DFT results

[r²SCAN+D4] Ag2GaS3 (Cc), (010) surface, 17.9 Å film: surface energy = 0.61 J/m²
[hybrid DFT (HSE06)] TaAl (P6₃/mmc, #194), (101̄0) surface, 12.6 Å slab (remark: doubtful: it includes the strain energy of another functional's geometry): surface energy = 2.14 J/m²
[DFT (r2SCAN)] WPtNi (I4mm, #107), (100) surface, 5.4 Å slab: surface energy = 2.57 J/m²
[DFT (PBEsol)] Ni₅Ga₂Si (I4/mmm, #139), (100) surface, 3.6 Å slab: surface energy = 1.86 J/m²
[DFT (LDA)] IrPdGe₂ (Pmn2₁, #31), (100) surface, 5.4 Å slab (remark: doubtful: it includes the strain energy of another functional's geometry): surface energy = 1.75 J/m²
[PET-OMat-S (machine-learned potential)] Sc₂CoAl₄Ge₂ (I4/mmm, #139), (100) surface, 4.0 Å slab: surface energy = 1.36 J/m²
[DFT (r2SCAN)] Mg3WRh4 (I4/mmm), (100) surface, 4.3 Å film: surface energy = 1.72 J/m²
[r²SCAN+SOC] Pd₂Cu₂Sn (C2/m, #12), (110) surface, 10.1 Å slab (remark: doubtful: it includes the strain energy of another functional's geometry): surface energy = 1.47 J/m²
[DFT (LDA)] Cu3Sn (Pm-3m), (111) surface, 4.4 Å film (remark: doubtful: it includes the strain energy of another functional's geometry): surface energy = 1.10 J/m²
[DFT (r2SCAN)] Sc₄HfAl₂ (R3̄m, #166), (101̄1) surface, 8.2 Å slab: surface energy = 1.57 J/m²
[SOGGA] Fe₄Pt₃Ni (P4/mmm, #123), (110) surface, 9.4 Å slab (remark: doubtful: it includes the strain energy of another functional's geometry): surface energy = 2.64 J/m²
[DFT (LDA)] Au₅Cu₄Ga₂ (C2/m, #12), (100) surface, 4.3 Å slab (remark: doubtful: it includes the strain energy of another functional's geometry): surface energy = 1.84 J/m²
[DFT (r2SCAN)] In₂GaPSb₂ (P3m1, #156), (112̄0) surface, 4.4 Å slab: surface energy = 0.41 J/m²
[hybrid DFT (HSE06)] LiTaCoAl (F4̄3m, #216), (110) surface, 16.6 Å slab (remark: doubtful: it includes the strain energy of another functional's geometry): surface energy = 2.44 J/m²
[DFT (PBEsol)] Ta2MoN3 (P-6m2), (11-20) surface, 8.7 Å film: surface energy = 2.74 J/m²
[PET-OMat-S (machine-learned potential)] Li3NdBi2 (P-3m1), (10-10) surface, 4.0 Å film: surface energy = 0.75 J/m²